With rev-vdW-DF2, we obtain for the Al-terminated θ-CuAl₂(001) slab with one N-for-Al substitution in its top atomic layer (N displaced from the lattice site after relaxation) (remark: this method missed its lab check on pure metals; reference state: metastable, as a structure with a displaced host atom lies lower) a segregation energy relative to the equivalent site 4.7 Å below the surface (negative if this site is favored) of -0.42 eV.
With RPBE on r²SCAN geometries, we obtain for P substituting for Rh at an intrinsic stacking fault (ISF) on (111) in rhodium (Rh) [Fm3̄m, No. 225] (remark: not checked against measurements; a lower structure may be missing) an E_seg at the site nearest the fault plane, negative for binding of -0.136 eV.
Calculations on Ta in place of one Ni atom 0.7 Å below the Si-terminated NiSi2(111) surface with BEEF-vdW on rescaled rev-vdW-DF2 geometries (remark: the same calculation in rev-vdW-DF2 missed its lab check on pure metals; reference state: a whole plane shifted sideways, so it may depend on the slab's size) yield a segregation energy relative to the equivalent site 3.8 Å below the surface (negative if this site is favored) of -0.78 eV.
With HSE06 on r²SCAN geometries (VASP), we obtain for interstitial He at the I3 (T2) stacking fault on (0001) in germanium (Ge) [P6₃/mmc, No. 194] (net charge 0 e) (remark: not checked against measurements) a segregation energy at the most favorable site in or next to the fault (negative if bound) of -0.005 eV.
With RPBE on r²SCAN geometries, we obtain for Nb on Rh's site at the antiphase boundary on (110) in RhAl [Pm-3m] (with a shift of 1/2[1-11], after sliding sideways from the ideal structure) (remark: not checked against measurements; the guest's magnetic state differs between sites) an E_seg at the site nearest the fault plane, negative for binding of -0.579 eV.
With BEEF-vdW on rescaled rev-vdW-DF2 geometries, we obtain for the Al-terminated NiAl(100) slab with one Ge atom substituted for Al in its uppermost atomic plane (remark: the same calculation in rev-vdW-DF2 missed its lab check on pure metals) a segregation energy relative to the equivalent site 5.7 Å below the surface (negative if this site is favored) of -1.12 eV.
With HSE06 on r²SCAN geometries, we obtain for Al_Zn at the (0001) I1 stacking fault in zinc oxide (ZnO) [P6₃mc, No. 186] (net charge +1 e) (remark: not checked against measurements) a dopant segregation energy at the site closest to the fault plane, taken from the side of the polar fault with the lower dopant energy, negative values meaning segregation is favored of 0.028 eV and a dopant segregation energy at the most favorable site near the fault, taken from the side of the polar fault with the lower dopant energy, negative values meaning segregation is favored of -0.004 eV.
Calculations on a single S-for-Ni substitution (site depth 0.7 Å) in Ni-terminated δ-Ni₂Si(100) (lattice constants ordered b < a < c, sulfur displaced from the site upon relaxation) with r²SCAN+rVV10 on rescaled rev-vdW-DF2 geometries (remark: the same calculation in rev-vdW-DF2 missed its lab check on pure metals; run without spin, though it may be magnetic; metastable, as the impurity lies lower away from the site) yield a segregation energy relative to the equivalent site 3.8 Å below the surface (negative if this site is favored) of -1.99 eV.
Calculations on Ge substituting for Mo at the (112) coherent twin boundary in molybdenum (Mo) [Im3̄m, No. 229] with PBEsol on r²SCAN geometries (remark: not checked against measurements) yield an E_seg at the site nearest the fault plane, negative for binding of -0.059 eV and a minimum segregation energy among sites near the fault, negative if attractive of -0.212 eV.
With BEEF-vdW on rescaled rev-vdW-DF2 geometries, we obtain for the Si-terminated IrSi(011) slab with one Sb atom substituted for Si in its uppermost atomic plane (cell edges b₀ < a₀ < c₀) (remark: the same calculation in rev-vdW-DF2 missed its lab check on pure metals; reference state: a whole plane shifted sideways, so it may depend on the slab's size) a segregation energy relative to the equivalent site 4.5 Å below the surface (negative if this site is favored) of -1.73 eV.
Calculations on Nb-site Ca at the energy barrier top for 1/2[11̄1] shear on (110) in niobium (Nb) [Im3̄m, No. 229] with RPBE on r²SCAN geometries (remark: not checked against measurements) yield an E_seg at the site nearest the fault plane, negative for binding of -0.510 eV.
Calculations on Bi substituting for Cu at the (111) coherent twin boundary in copper (Cu) [Fm3̄m, No. 225] with PBEsol on r²SCAN geometries (remark: not checked against measurements) yield an E_seg at the site nearest the fault plane, negative for binding of -0.075 eV.